Computed values

Q: What does r2SCAN meta-GGA give for orthorhombic Ta$_2$S (#57)?
A: The formation energy is -0.71 eV atom⁻¹.

Q: What does r2SCAN+rVV10 give for Tl2SnSb2S6 (P-3)?
A: The formation energy is -0.43 eV atom⁻¹.

Q: What does revTPSS give for Pa2Co6C (Fm-3m)?
A: The formation energy is -0.32 eV atom⁻¹.

Task: estimate the r2SCAN meta-GGA result for orthorhombic PdRb$_2$O$_2$ (#71).
Answer: formation energy -1.12 eV atom⁻¹

Q: What does r2SCAN+rVV10 give for monoclinic YSb$_3$Se$_6$ (#11)?
A: The formation energy is -0.75 eV atom⁻¹.

Q: What does HSE06+D3 give for GaAlAsP (R3m)?
A: The formation energy is -0.52 eV atom⁻¹.

Q: What does r2SCAN+rVV10 give for monoclinic In$_4$Ca (#12)?
A: The formation energy is -0.34 eV atom⁻¹.

Task: estimate the r2SCAN meta-GGA result for tetragonal AlCdAgTe$_3$ (#122).
Answer: formation energy -0.47 eV atom⁻¹